Computed values

| compound | system | theory | remark | shortest adsorbate–surface Ru–Ti distance [angstrom] | shortest adsorbate–surface O–Ti distance [angstrom] | maximum change in Ru–O bond length upon adsorption [angstrom] |
|---|---|---|---|---|---|---|
| RuO4 adsorbed on bare TiN(111), ending in Ti | coverage 1.08 per nm², intact | r²SCAN+rVV10 | partly dissociated, with a bond stretched by over 18%; may include a change of the slab's magnetic state; the slab's magnetism is unchecked; the slab's magnetism is probably much exaggerated; at best metastable, as a reacted form is lower in r2SCAN+rVV10 | 2.64 | 1.88 | 0.450 |